DFT results

| formula | symmetry | system | method | result |
|---|---|---|---|---|
| In<sub>4</sub>Bi | P-3m1 | - | PBEsol | lattice constant a 3.418 Å; lattice constant c 13.19 Å; density 8.312 g/cm³; mean distance to the nearest neighbour 3.268 Å |
| Mg<sub>5</sub>PdIn<sub>2</sub> | I4/mmm | -1% biaxial strain in the (001) plane | r2SCAN | lattice constant a 6.144 Å; lattice constant c 8.446 Å; density 4.766 g/cm³; mean distance to the nearest neighbour 3.030 Å; shortest distance from Mg to its first shell of neighbours 3.030 Å; longest distance from Mg to its first shell of neighbours 3.072 Å |